Simulation summary

Within DFT-HSE06, CsKBr2 in R-3m is found to have a computed lowest direct bandgap of 5.266 eV.